Calculated properties

## decomposition of adsorbed CHCO to adsorbed CH and adsorbed CO on the Mo(111) surface
RPBE//rev-vdW-DF2 results
ETS − EIS, with the adsorbed reactant as initial state: 0.48 eV

## the reaction Ir(MeCp)* + O* → Ir* + cyclo[C(CH3)(O)CHCHCHCH]* on Ir(211)
r2SCAN+rVV10//rev-vdW-DF2 results
remark: the same calculation in rev-vdW-DF2 missed its lab check; the saddle is only one stage's, and another may be higher; the barrier may be too low, as DFT didn't follow the whole path; DFT didn't follow the whole path
activation barrier from reactants adsorbed at infinite separation: 3.57 eV

## aluminum in place of an niobium atom in amorphous Ni60Nb40, arithmetic mean over sites
PBEsol on r2SCAN geometries results
remark: the same calculation in r2SCAN missed its lab check; a learned potential made the glass; only 2 sites gave a value; sites were chosen for an easy hop of the host's atom
relative activation energy for vacancy hopping vs Nb (barrier difference less binding): -0.33 eV

## the gas-phase reaction CH3C(O)OH + cyclo[OSiH2OSiH2OSiH2OSiH2] → CH3C(O)OSiH2OSiH2OSiH2OSiH2OH, second reactant: a molecular model of a siloxane ring of four Si; surface modeled: silica
ωB97M-V//ωB97X-D3(BJ) results
remark: not checked against measurements
heat of reaction ΔH at 298 K: -11.4 kJ/mol
ΔG of reaction at 100 °C and 1 bar: 48.8 kJ/mol
ΔG of reaction at 200 °C and 1 bar: 65.3 kJ/mol
ΔG of reaction at 300 °C and 1 bar: 81.6 kJ/mol
ΔG of reaction at 400 °C and 1 bar: 97.7 kJ/mol

## non-crystalline In2O3, In atom (bonded to 5 O at 2.05 to 2.21 Å), pristine, quenched model 1
DFT (r2SCAN) results
remark: such values missed their lab check, which had only other elements; a learned potential made the glass; the sign means little, as η is near 1
¹¹⁵In NQCC (C_Q): 157 MHz
asymmetry parameter of the nuclear quadrupole interaction: 0.99

## CH3F on Si(111) whose top Si atoms each carry one H, 0.87 intact molecules per nm²
r2SCAN+rVV10 results
slab deformation energy: 0.01 eV
ΔE_def of the adsorbate: 0.00 eV
interaction term of the adsorption energy, with adsorbate and surface in their deformed geometries: -0.16 eV
nonlocal dispersion component of E_ads: -0.10 eV
ΔZPVE upon adsorption: 0.02 eV
highest adsorbate harmonic frequency: 3112 cm-1

## amorphous Al2O3 with 7.2 OH per nm², reaction O-[C4H12NSi]* + Mo(NtBu)2(NMe2)2 → O-Mo(NtBu)2(NMe2)* + [C4H12NSi]NMe2 (Mo(NtBu)2(NMe2)2 = bis(tert-butylimido)bis(dimethylamido)molybdenum) at a full inhibitor layer of bis(dimethylamino)dimethylsilane (bound by SiMe2(NMe2)2 + H* → SiC4H12N* + C2H7N; 1.8 per nm²), less one molecule per cell,, 1.11 nm² cell
r2SCAN+rVV10 results
remark: an unconfirmed saddle; one patch of a glass that a learned potential made; other bonds change too; the slab has a lower form
reacting Si···N separation at the transition state: 1.81 angstrom
reacting Mo···O separation at the transition state: 1.97 angstrom
reacting Si···O separation at the transition state: 2.49 angstrom
reacting Mo···N separation at the transition state: 2.35 angstrom

## one Ni atom on free-standing pristine monolayer 1H-WSe2
r2SCAN+rVV10 results
remark: not checked against measurements
barrier to cross the sheet from its landing position: 1.43 eV

## substrate-free ZrO2 film with a thickness of 8 cation layers, cut parallel to the (101) plane of the polar Pca21 crystal, polar axis c, in-plane lattice relaxed, with areas as cut, with 1 × (OH⁻ added on the positive face and H⁺ added on the negative face) per 37 Å² cell
r2SCAN+rVV10 results
remark: not checked against measurements
mean Bader charge of the cations in cation layer 7 from the face the polarization points toward: 2.67 e
mean Bader charge of the cations in cation layer 8 from the face the polarization points toward: 2.62 e

## titanium disilicide [Fddd], Cr_Ti at the (001) stacking fault, shift vector 1/4[110], axes chosen so that b is shortest, a intermediate and c longest
DFT (r2SCAN) results
μ(Cr) at the nearest site to the fault plane: 0.27 μB
magnetic moment of Cr far from the fault: 0.53 μB

## CoH(PF3)2* dissociation to Co(PF3)2* + H* at the (0001) surface of cobalt
harmonic transition-state theory on RPBE//rev-vdW-DF2 results
remark: a bond is so stretched that an adsorbate may be little more than its pieces; a ligand is bound by another atom than usual
log10 of the reverse rate coefficient in s⁻¹ per surface site at 300 °C, for unit coverages of the reacting species: 9.5

## 4H-carborundum, iron at an interstitial site, spin magnetic moments of 3 and 2 μB in charge states +1 and 0, respectively, metastable in charge state +1
HISS results
remark: this method missed its lab check
E(+/0) - E_VBM: 2.11 eV
E_CBM - E(+/0): 1.57 eV